First-principles data

Task: estimate the PBEsol ΔSCF on r2SCAN+rVV10 geometries result for a surface Cu atom (bonded to 9 Cu, and to Cl of the adsorbate; 0.1 Å above the adsorbate-free surface's top heavy atom; one of 4 alike) beside reacted Si2Cl6 (split into Cl5Si2 (on Cu) and Cl (on Cu)) on clean (111) surface of copper (adsorption density 1.14 nm⁻²) (remark: its lab check passed, but had no case like this; other products may be lower).
Answer: Cu 2p3/2 XPS peak position on a Fermi-referenced binding-energy scale calibrated with one measured line 932.59 eV and Cu 2p3/2 chemical shift referenced to the substrate's own Cu 2p3/2 line -0.22 eV